| formula | symmetry | system | functional | remark | ⁴³Ca principal hyperfine constant A1 (smallest in magnitude) [MHz] | ⁴³Ca principal hyperfine constant A2 (middle in magnitude) [MHz] | largest principal ⁴³Ca hyperfine interaction constant by absolute value [MHz] |
|---|---|---|---|---|---|---|---|
| alpha-Al2O3 | R-3c | Ca on Al's site next to F on O's site, charge +1, spin 1/2, about C1 symmetry, nucleus: Ca with 5 O at 2.07 to 2.30 Å and 1 F at 2.10 Å, part of the defect, 4.06 Å from the atom with the most spin | HSE06 | the isotropic part lacks core polarization | -8.28 | -8.29 | -18.9 |
| GaN (gallium mononitride) | - | Ca(Ga)–Mn(Ga) pair, charge -1, spin 2, about Cs symmetry, nucleus: Ca with 4 N at 2.22 to 2.26 Å, part of the defect, 3.15 Å from the atom with the most spin | HSE06 | the isotropic part lacks core polarization | 0.06 | 0.27 | -0.34 |